DFT results

When MoCo3Si5 (P3m1) is calculated with AM05, the average DOS within approximately ±0.2 eV of the Fermi level is 0.226 states/eV per atom.
When NbMoCu$_{2}$Al$_{4}$ (C2) is calculated with HSE06 hybrid DFT, the atomic volume is 14.7 Å^3/atom.